Simulation summary

Q: What does PBEsol give for MnSe in I-4m2 (+2% biaxial strain in the (110) plane)?
A: The net magnetization is 0.00 Bohr magnetons per atom.

Q: What does PET-OMAD-S (machine-learned potential) give for In3P2As in P3m1?
A: The bulk elastic modulus is 61 GPa.